First-principles data

[r²SCAN] Si4CGe3(100) slab in No. 121, 7.9 Å slab: surface energy per unit area = 1.53 J/m2
[HSE06] Ca6AuZn5(100) slab in No. 65, 7.7 Å slab (remark: doubtful: it includes the strain energy of another functional's geometry): surface energy per unit area = 0.70 J/m2